Calculations on the reaction O-SiCl3* + OH → O-SiCl2(OH)* + Cl (ligand's substitution by a radical; following O-H* + SiCl4 → O-SiCl3* + HCl; the grafted Si is bonded to one O of the surface) on (101) face of α-cristobalite (SiO2) bearing 4.9 single silanols (≡Si–OH) per square nanometre (slab area 1.63 nm² per cell) with r2SCAN+rVV10 yield a length of the new silicon–oxygen bond in the reaction product of 1.63 angstrom.